When the dissociation step *CHCCHCHCCH2C → *CHCCHCHC + *CH2C on the (100) facet of Ir is calculated with r2SCAN+rVV10//rev-vdW-DF2 (remark: the same calculation in rev-vdW-DF2 missed its lab check), the activation barrier relative to the adsorbed reactant is 1.24 eV. We ran r2SCAN+rVV10//rev-vdW-DF2 on the formation of Rh(CH2CHCH2)2* and CH2CHCH2* from Rh(CH2CHCH2)3* on the (111) facet of Rh already carrying 3.2 CH2CHCH2* per nm² (1.57 nm² cell) (remark: the same calculation in rev-vdW-DF2 missed its lab check on clean surfaces' barriers; only an estimate, as no saddle converged; the slab's lower magnetic state isn't used) and found that its activation barrier relative to the adsorbed reactant is 0.73 eV and its transition-state energy referenced to the vapor-phase reactant is 0.21 eV. When adsorbed SiIOH splitting into adsorbed OH and SiI on tetragonal MoSi2(110) with Mo/Si termination is calculated with optB88-vdW//rev-vdW-DF2 (remark: the same calculation in rev-vdW-DF2 missed its lab check), the activation barrier relative to the adsorbed reactant is 0.93 eV. When the elementary step RuO3(OH)* → RuO4* + H* at the Al/Ru-terminated (110) surface of RuAl is calculated with rev-vdW-DF2 (remark: this method missed its lab check), the activation barrier relative to the adsorbed reactant is 0.90 eV.